DFT results

We ran PBEsol on HSE06 geometries on Ca on Al's site next to Zn on Al's site in α-Al2O3 [R-3c] (charge -1, spin 1/2, about C1 symmetry, nucleus: Al with 6 O at 1.85 to 1.96 Å, 1.91 Å from the atom with the most spin) and found that its ²⁷Al CQ is 2.87 MHz and its local spin population from Voronoi analysis is 0.002 electrons.

We ran HSE on a Ti-on-Al substitution neighboring a H interstitial defect (Ti_Al–H_i) in wurtzite AlN [P6_3mc] (charge -2, spin 1, about Cs symmetry, nucleus: Al with 4 N at 1.80 to 1.91 Å, 3.15 Å from the atom with the most spin, mean of 2 alike) and found that its ²⁷Al CQ is -6.39 MHz, its EFG asymmetry (Vxx − Vyy)/Vzz is 0.53, its local spin population from Voronoi analysis is 0.009 electrons, its Ns↑ − Ns↓ in the atom's PAW sphere is 0.003 electrons, its l = 1 component of the spin population in the atom's PAW sphere is 0.003 electrons and its atomic d spin population ρd (PAW sphere) is 0.001 electrons.